| crystal | symmetry | method | p-type doping limit above the VBM [eV] | E_C − E_F at the n-type dopability limit [eV] |
|---|---|---|---|---|
| InSbS3 | #62 | r²SCAN+rVV10 with HSE06 band edges | 0.77 | 0.21 |